formula & symmetry & theory & ε′(633 nm) & Im(ε) at 633 nm \\
\hline
SrMgAl4 & P6/mmm & DFT-r2SCAN & -8.6 & 25 \\
LaNiRhGaP & No. 129 & DFT-r2SCAN & -1.4 & 18 \\
WFeNiIr & No. 119 & DFT-r2SCAN & 5.4 & 36 \\
Ca$_4$LaAg$_5$ & No. 123 & DFT-r2SCAN & -6.1 & 9.0 \\
NaPd$_3$Si$_2$ & No. 44 & DFT-r2SCAN & -4.4 & 17 \\
LaScIr & No. 62 & DFT-r2SCAN & 1.5 & 15 \\
RuCuZn$_4$ & No. 65 & DFT-r2SCAN & -0.11 & 16 \\
La$_2$Pt$_4$AuGe$_3$ & No. 115 & DFT-r2SCAN & -1.3 & 11 \\
LaPdSn$_3$ & No. 31 & DFT-r2SCAN & -0.78 & 30 \\
SrMg$_2$PtZn & No. 107 & DFT-r2SCAN & -11 & 12 \\
CaPd$_6$In$_5$ & No. 65 & DFT-r2SCAN & -3.5 & 9.0 \\
V$_2$CrMn & No. 123 & DFT-r2SCAN & 12 & 22 \\
AuAlSn & No. 129 & DFT-r2SCAN & -0.90 & 33 \\
TlCuZrTeS$_2$ & No. 63 & r²SCAN+rVV10 & 12 & 8.6 \\
Pa$_2$NpO$_6$ & No. 164 & r²SCAN+U & 3.6 & 1.8 \\
SrMgAu2Ge & Imm2 & DFT-r2SCAN & -3.8 & 13 \\